Calculated properties

According to G0W0@ωB97X-D3(BJ)//ωB97X-D3(BJ), gaseous SnF4(NHMe2) (name: (dimethylamine)tetrafluorotin) has an electron binding energy of occupied level 1, numbered downward from the highest with degenerate levels taken together of 12.5 eV.

At the r2SCAN on HSE06 geometries level, a N–vacancy defect pair (N$_{O}$–V$_{Al}$) in theta-Al$_{2}$O$_{3}$ (space group C2/m) (charge -2, spin 1, on the Al site with 4 O at a mean 1.77 Å and the O site with 3 Al at a mean 1.83 Å, about Cs symmetry, nucleus: O with 4 Al at 1.80 to 2.03 Å, 2.68 Å from the atom with the most spin, mean of 2 alike) (remark: in a test radical the isotropic part was over 25% off the all-electron value) shows a Fermi contact hyperfine coupling a$_{iso}$ of ¹⁷O of -4.64 MHz and a uniaxial hyperfine constant b of the oxygen-17 nucleus (A∥ = a + 2b) of -2.46 MHz.

At the transition-state theory on HSE06-D3(BJ)//r2SCAN+rVV10 level, the reaction CH3* + H* → CH2* + H2(g) (elimination from an adsorbed fragment; the group's H leaves with the other site's H) at two neighbouring atoms of a step's edge (C-CH3 and C-H) on 4H-polytype SiC, (0001) surface with bilayer steps, remaining dangling bonds terminated by H (2.62 nm² surface cell) (remark: not checked against measurements; a lower path may exist; the saddle may be that of another motion) shows a log10[k(1100 °C)/s⁻¹] of 0.4, a log10[k(1350 °C)/s⁻¹] of 2.8 and a log10[k(1600 °C)/s⁻¹] of 4.6.

At the DFT (r2SCAN) level, a Zn atom (bonded to 5 O at 2.03 to 2.19 Å) in amorphous InGaZnO_x (In/Ga/Zn molar ratio 2/1/3) (quenched structure 6, no defects) (remark: such values missed their lab check; a learned potential made the glass) shows a nuclear quadrupole coupling constant C_Q of ⁶⁷Zn of 16.5 MHz and an asymmetry parameter of the nuclear quadrupole interaction of 0.65.

At the r2SCAN+rVV10 level, an isolated TiO$_{2}$(101) slab of 6 cation layers cleaved from bulk anatase (I41/amd) (p(2×1), clean surfaces, 1 substitutional Al at Ti sites with 1 F at O sites per 39 Å² cell, dopants in the surface cation layer) (remark: not checked against measurements) shows a mean effective coordination number (ECoN) of Al of 4.9, an average bond length around aluminum of 1.845 Å, an average atoms-in-molecules (AIM) charge on aluminum of 2.52 e, a mean cation CN of F of 2, an average bond length around fluorine of 1.950 Å and an average atoms-in-molecules (AIM) charge on fluorine of -0.81 e.

According to rev-vdW-DF2//r2SCAN+rVV10, the ligand transfer F* + Hacac → acac* + HF, which hands acac to a top Al atom (originally bonded to 5 F) on AlF$_{3}$ in the amorphous phase (1.39 nm² surface cell) (remark: r2SCAN+rVV10 missed its lab check on barriers; a higher saddle may lie on the way; a lower path may exist; one site of one small amorphous model; the barrier may be largely the molecule's release from another site) has a reaction barrier with respect to the adsorbed reactant of 1.52 eV, a ΔE$_{TS}$ (relative to the separated reactants) of -0.41 eV and a reverse barrier from the adsorbed products of 0.57 eV.

At the PBEsol ΔSCF on r2SCAN+rVV10 geometries level, a surface Cu atom (bonded to 9 Cu, and to N of the adsorbate; 0.3 Å above the adsorbate-free surface's top heavy atom; Cu-Cu 2.53 to 2.67 Å, Cu-adsorbate N 2.10 Å; one of 2 alike) beside intact adsorbed W(NtBu)2(NMe2)2 on bare Cu(111) (coverage 0.67 per nm²) (remark: its lab check passed, but had no case like this) shows an E$_{B}$(Cu 2p3/2) (E$_{F}$ = 0, calibrated to one experimental line) of 932.70 eV and a ΔBE(Cu 2p3/2) vs. the substrate peak of -0.11 eV.

According to harmonic transition-state theory on rev-vdW-DF2, the reaction AlH(CH3)2* → AlH(CH3)* + CH3* on Al/Ir-terminated IrAl(110) precovered with 15.6 Ir per nm² (1.02 nm² cell) (remark: this method missed its lab check on clean surfaces' barriers; a bond is so stretched that an adsorbate may be little more than its pieces; an adsorbed state may be short-lived; further bonds break past the saddle) has a log10 of the reverse rate constant in s⁻¹ at 300 °C, per site at unit coverages of 2.4.

At the rev-vdW-DF2 level, the reaction MoO(OH)Br2* → MoOBr2* + OH* on Si-terminated Mo5Si3(110) (remark: this method missed its lab check) shows a forward barrier E$_{a}$,fwd, referenced to the adsorbed reactant of 0.36 eV.

According to ωB97X-D3(BJ), the product complex of the gas-phase ligand exchange ScCp3 + AlCl3 → ScCp2Cl + AlCpCl2 (in the singlet electronic state) has an Al–C distance (bond formed in the reaction) of 2.24 Å and an aluminum-carbon bond order from Mayer analysis for the bond that the reaction forms of 2.20.

According to DFT (r2SCAN), an O atom (bonded to 3 Ga; 3.81 Å from the defect) at an O vacancy (charge +2; the missing O was bonded to 1 In and 2 Ga; nearest metals In at 2.2 Å, Ga at 2.4 Å, Ga at 2.8 Å, In at 2.9 Å and In at 3.4 Å) in amorphous In-Ga oxide (In:Ga = 1:1) (remark: not checked against measurements; a learned potential made the glass; includes a lasting rearrangement of the glass; without the cell's charged background, about 0.2 eV higher per unit of positive charge; with the core hole its sign may differ) has a ΔE$_{B}$(O 1s, initial state) with respect to the pristine-film O average of -0.17 eV and a defect-induced initial-state shift in the O 1s binding energy of the same atom of 0.01 eV.

According to r2SCAN ΔSCF on HSE06 geometries, an O atom (bonded to 2 Si at 1.60 to 1.66 Å with an angle of 136°; 3.4 Å from the defect's centre; 0.6 Å into the Si from the interface) at a Si dangling bond (backed by three Si, a model of the Pb1 centre) with As in place of the Si (charge 0; 0.5 Å into the Si from the interface) in a stack of SiO$_{2}$ on (001) silicon (remark: atoms' shifts narrowly missed their lab check; one small model of the interface; includes this model's interface dipole) has a ΔBE(O 1s) vs. the interior mean of defect-free amorphous SiO$_{2}$ of -1.47 eV.

At the TASK on r2SCAN geometries level, InGaZnO$_{4}$ (space group R3m) doped with 1.4×10²¹ cm⁻³ Mn on 11.1% of the In sites (gallium and zinc occupying different crystal layers, neutral dopant superlattice, r2SCAN cell parameters of the undoped host, SOC excluded) (remark: not checked against measurements) shows a dopant scattering strength for electrons 1.51 eV from the band edge at scattering vector 0.73 Å⁻¹, as rms matrix element times cell volume of 32 eV Å³.

At the hybrid DFT (HSE06) level, a F–P defect pair (F$_{O}$–P$_{Si}$) in sinoite (Si$_{2}$N$_{2}$O) (charge +1, spin 1/2, about C1 symmetry, nucleus: P with 3 N at 1.64 to 1.65 Å, part of the defect and with the most spin) (remark: the isotropic part lacks core polarization) shows a weakest principal phosphorus-31 hyperfine coupling of 1645 MHz, a ³¹P hyperfine parameter A$_{yy}$ (principal value of intermediate magnitude) of 1650 MHz and a ³¹P principal hyperfine coupling constant (largest in magnitude) of 2186 MHz.

At the LAK on r2SCAN geometries level, an O atom (bonded to 2 In and 2 Zn; 2.58 Å from the defect) at an O vacancy with one H 4.8 Å away (charge -1; as H on metal; the missing O was bonded to 1 In and 2 Zn; the metals nearest to the vacant site are In at 1.4 Å, Zn at 2.0 Å, Zn at 2.5 Å, Zn at 3.1 Å and Zn at 3.3 Å) in amorphous InGaZnO_x (In/Ga/Zn molar ratio 1/1/2) (remark: such values missed their lab check; a learned potential made the glass; metals trap two of the electrons, and in HSE06 such forms are almost never as stable as charge +1) shows a ¹⁷O quadrupole coupling constant (C_Q) of 1.87 MHz.

According to HSE06 on r2SCAN geometries, a Zn atom (bonded to 4 O at 1.93 to 2.01 Å) in amorphous In-Zn oxide (In:Zn = 1:5) (defect-free, quenched sample 3) (remark: such values missed their lab check; a learned potential made the glass) has a nuclear quadrupole coupling constant C_Q of ⁶⁷Zn of 20.9 MHz.

According to hybrid DFT (HSE06), Zn on Al's site next to interstitial H in wurtzite AlN (space group P63mc) (net spin 1 μB at charge +1 and 0 μB at charge 0) has an ε(1+/0) − E$_{v}$ of 0.09 eV and an E$_{c}$ − ε(1+/0) of 5.50 eV.

At the HSE06 on r2SCAN geometries level, an extra Mg atom in hydrogenated amorphous silicon carbonitride (SiCN:H) with 21% H (charge +2, Fermi level at mid-gap, mean over cells' lowest sites) (remark: not checked against measurements; the glass is a bond-switching model; the guest binds to a flaw of the glass in some cells) shows a formation energy with μ_Mg set to the energy of an isolated Mg atom of -2.02 eV.

At the rev-vdW-DF2 level, an ordered monolayer of the thiol C11H25NS (R-SH → RS* + H*, R = 11-aminoundecyl, H* on a surface anion) on clean rutile TiO$_{2}$(110) (coverage 5.23 molecules nm⁻², 2 per surface cell) (remark: this kind of calculation missed its lab check; sensitive to the slab's thickness; such tilts were far too large; not every molecule is bonded to the surface; protons moved, so the layer isn't quite the equation's product) shows a mean tilt angle θ of the tails relative to the surface normal of 27.5 °.

According to DFT (r2SCAN), a Ba–vacancy defect pair (Ba$_{Hf}$–V$_{O}$) in monoclinic HfO$_{2}$ (space group P2$_{1}$/c) (on O bonded to 3 Hf at 2.08 Å on average, magnetization 1 μB per cell at charge -1 and 0 μB per cell at charge -2) (remark: the host also self-traps holes; such values missed their lab check) has a photoluminescence linewidth at 0 K for recombination of a valence-band hole with the defect in charge state -2 of 0.47 eV.

According to r2SCAN+rVV10, a rearranged form of bare C54-TiSi2(001), after adsorbing 11.5 S per nm² (1.57 nm² cell) (remark: a rebuilt layer, which a real surface needn't reach) has a number of severed backbonds in the slab cell of 38.

At the r2SCAN on HSE06 geometries level, Sr on La's site next to interstitial H in hexagonal La2O3 (space group P-3m1) (charge -1, spin 1/2, about Cs symmetry, nucleus: O with 4 La at 2.34 to 2.45 Å and 1 H at 2.50 Å, 2.5 Å from the atom with the most spin, mean of 3 alike) (remark: this charge is never the stable one) shows a ¹⁷O NQCC of -0.42 MHz and a Voronoi spin population of the atom of 0.051 electrons.

At the transition-state theory on RPBE//r2SCAN+rVV10 level, the etch step (*O)2SiF2 + HF(g) → (*O)SiF3 + *OH (HF breaking the Si-O back bond; once the site has reacted with 1 HF) on a-SiO$_{2}$ (1.4 free OH nm⁻²) (Si center, neighbors before reaction F (1.58 Å), F (1.58 Å), O (1.59 Å) and O (1.61 Å), scission of the 1.59 Å bond, 1.45 nm² cell) (remark: r2SCAN+rVV10 missed its lab check on barriers; one patch of a glass that a learned potential made; one site of one small amorphous model; the surface is metastable, as it has a lower form) shows a log10 of the elementary-step rate per free surface site in s⁻¹ from the gas at p = 1 Torr and T = 25 °C of -16.5, a log10 of the elementary-step rate per free surface site in s⁻¹ from the gas at p = 1 Torr and T = 250 °C of -8.5 and a log10 of the elementary-step rate per free surface site in s⁻¹ from the gas at p = 1 Torr and T = 600 °C of -4.2.

According to HSE06 ΔSCF on r2SCAN geometries, an O atom (of a hydroxyl; neighbours Ga at 1.84 Å (which has 4 O), Zn at 2.11 Å (5 O); H at 0.989 Å; 0.99 Å from the defect) at an O vacancy holding two H (charge +2; as one H on metal and a hydroxyl; the missing O was bonded to 2 Ga and 1 Zn; nearest metals Ga at 1.7 Å, Zn at 2.1 Å, Ga at 2.9 Å, Ga at 3.1 Å and Zn at 3.3 Å) in amorphous In-Ga-Zn oxide (In:Ga:Zn = 1:2:1) (remark: a learned potential made the glass; includes a lasting rearrangement of the glass; without the cell's charged background, about 0.2 eV higher per unit of positive charge) has a ΔBE(O 1s) relative to the O mean in the defect-free film of 1.16 eV.